{"compound": "BaCdOSe", "space_group": "P63mc", "system": "+1.5% biaxial strain in the (0001) plane, other dimensions held", "method": "rMS-RPBEl", "energy difference ΔE with respect to the unstrained lattice [meV/atom]": 3.911, "mean in-plane stress σ_∥ (positive = tensile) [GPa]": 1.578}
{"compound": "Al2Sr3As3P", "space_group": "C2, no. 5", "system": "-2.4% uniaxial strain along [100]", "method": "r²SCAN", "lowest ω_opt(Γ) (< 0 if imaginary) [cm-1]": 57.98}
{"compound": "Hf4ScN4", "space_group": "I4/m, no. 87", "method": "HISS", "D(E) averaged from about 0.2 eV below to about 0.2 eV above E_F [states/eV per atom]": 0.268}
{"compound": "CaEuPdPtGe6", "space_group": "Amm2", "method": "GGA-PBEsol", "formation enthalpy [eV/atom]": -0.64}